compound	system	functional	remark	binding energy (positive if bound) relative to interstitial H 5.8 Å into the Al0.25Ga0.75N (Fermi level at the CBM of Al0.25Ga0.75N) [eV]
V_N–H complex near the Si3N4/polar Al0.25Ga0.75N interface	1.4 Å deep in Al0.25Ga0.75N, measured from interface 1, its cation face (0001) adjoining Si3N4	HSE06	one site in one model; not checked against measurements	0.84